First-principles data

According to r2SCAN+rVV10, cesium mercury platinum bromide (Cs2Hg2PtBr8) (No. 12) has an electrons per atom (filled shells, Br 4p) of 5.5 and a band centre from the valence band top (filled shells, Br 4p) of -2.26 eV.
At the r2SCAN+rVV10 level, the Ca-Rh-Bi compound Ca3Rh2Bi3 (No. 63) shows an electrons per atom (filled shells, Rh 4d) of 8.7, a band centre from the Fermi level (filled shells, Rh 4d) of -2.08 eV, an electrons per atom (filled shells, Bi 6s) of 1.8, a band centre from the Fermi level (filled shells, Bi 6s) of -11.27 eV, an electrons per atom (filled shells, Bi 6p) of 4.0 and a band centre from the Fermi level (filled shells, Bi 6p) of -2.97 eV.
According to r2SCAN+rVV10, Ba2LaIn2Sb4 (C2/m) has an electrons per atom (filled shells, Ba 5p) of 6.0, a band centre from the Fermi level (filled shells, Ba 5p) of -14.69 eV, an electrons per atom (filled shells, La 5d) of 2.0, an electrons per atom (filled shells, La 4f) of 0.2, a band centre from the Fermi level (filled shells, La 4f) of -1.72 eV and an electrons per atom (filled shells, In 5s) of 1.2.
According to r2SCAN+rVV10, SbXeF7 (No. 14) has an electrons per atom (filled shells, F 2p) of 5.5 and a band centre from the valence band top (filled shells, F 2p) of -2.17 eV.